First-principles data

At the r²SCAN+rVV10 level, CaPb4Te5 (R-3m) shows a volume of 34.0 Å³ per atom. According to r2SCAN, La$_{2}$O$_{2}$Se (#164) has a density of 6.20 g/cm³ and a cohesive energy of 6.61 eV/atom. At the PBE level, Rh$_{2}$IrSi$_{2}$ (#164) (spin-restricted) shows a volume of 14.2 Å³ per atom. According to r2SCAN, Cs$_{4}$Mn$_{3}$V$_{4}$O$_{15}$ (#12) has an energy of formation of -2.41 eV per atom.